Computed values

crystal & space group & theory & result \\
\hline
(101)-oriented MnSn₃O₈ surface & P2₁/c & r2SCAN+rVV10 & surface energy 1.61 J/m² \\
PtGe₃O₈ & P4̄2₁m & DFT-PBEsol & energy of formation -1.45 eV per atom \\